Simulation summary

When orthorhombic Fe$_{3}$Mn$_{4}$Mo [Fmmm, orthorhombic] is calculated with r²SCAN, the density is 7.78 g/cm³, the energy above competing phases is 168 meV/atom, the cohesive energy is 3.90 eV/atom and the states at Fermi level is 0.91 per eV per atom.

We ran r²SCAN on hexagonal CdPd$_{3}$ [P6$_{3}$/mmc, hexagonal] and found that its bulk modulus is 152 GPa.

We ran r²SCAN on SrCuAsF7 [P-1] and found that its density is 4.28 g/cm³, its energy above competing phases is 54 meV/atom and its cohesive energy is 4.16 eV/atom.

When triclinic Bi$_{2}$Nd$_{3}$Na$_{5}$O$_{10}$ [P$\bar{1}$, triclinic] is calculated with r2SCAN+rVV10, the mean linear thermal expansion at 300 K in the full quasi-harmonic approximation by r2SCAN is 8.6 10⁻⁶/K and the share of the positive part of the expansion at 300 K that modes with a negative Grüneisen parameter cancel, by r2SCAN is 9 %.

When monoclinic TaTi$_{2}$C [P2$_{1}$/m, monoclinic] (non-spin-polarized) is calculated with r²SCAN, the density is 8.22 g/cm³, the cohesive energy is 6.74 eV/atom and the states at Fermi level is 0.826 per eV per atom.

We ran r²SCAN on rhombohedral Ni$_{3}$MgS$_{4}$ [R$\bar{3}$m, rhombohedral] and found that its largest atomic moment is 1.34 μB and its magnetisation is 0.00 T.

When RuSnSi2As5 [P-1] is calculated with r2SCAN+rVV10, the density is 5.82 g/cm³, the energy above competing phases is 141 meV/atom and the cohesive energy is 3.99 eV/atom.

We ran r²SCAN on hexagonal Sn$_{3}$Au$_{2}$Mn [P6$_{3}$/mmc, hexagonal] and found that its calculated band gap is 0.00 eV.

When tetragonal Fe$_{4}$LiN$_{4}$ [P$\bar{4}$, tetragonal] is calculated with r²SCAN, the calculated band gap is 0.00 eV.

We ran PBEsol on Ti4GaB6 [Cmmm] and found that its shear modulus is 192.6 GPa and its Young's modulus is 448 GPa.

When hexagonal MoSiC$_{2}$ [P6$_{3}$mc, hexagonal] is calculated with r²SCAN, the bulk modulus is 275 GPa.

We ran r2SCAN+rVV10 on rhombohedral InZnAsTe [R3m, rhombohedral] and found that its density is 5.64 g/cm³, its energy above competing phases is 10 meV/atom and its cohesive energy is 2.91 eV/atom.